| Crystal | Case | Method | Remark | E<sub>a</sub>,des of the gaseous product at 250 °C (Arrhenius) [eV] | Common logarithm of k<sub>des</sub> in s⁻¹ for the volatile product at 250 °C |
|---|---|---|---|---|---|
| amorphous HfO<sub>2</sub> surface with an OH density of 6.7 nm⁻² | reaction O-H* + EtI → O-C2H5* + HI (EtI = iodoethane), cell footprint 1.19 nm², gas pressure set to 10 Pa | transition-state theory on HSE06-D3(BJ)//r2SCAN+rVV10 | not checked against measurements; one patch of a glass that a learned potential made | 0.51 | 10.2 |